DFT results

Formula & Case & Theory & Remark & Contribution of the assigned motion to the band [%] \\
\hline
β-Si₃N₄(0001) (NH₂: 6.0 nm⁻², NH: 6.0 nm⁻²) & band of the bend of CH bonded to two C and Hf (the 2nd highest in wavenumber of 5 such; 3 modes per cell) at the reacting site after the step N-H* + Hf(MeCp)2Me(OMe) → N-Hf(MeCp)2(OMe)* + CH4, 1.5 nm² per periodic cell & r2SCAN+rVV10 & the product may have lower forms & 66 \\
otherwise H-covered Si(001)-2×1, with its top layer of Ge & band of the rock of BH2 bonded to two Ge (mixed with the twist of BH2 bonded to two Ge; one mode per cell) at the reacting site after the step B2H6(g) → BH3* + BH3(g) (at the two atoms of one dimer (bare Ge and bare Ge)), 2.4 nm² cell & r2SCAN+rVV10 & the product may have lower forms & 69 \\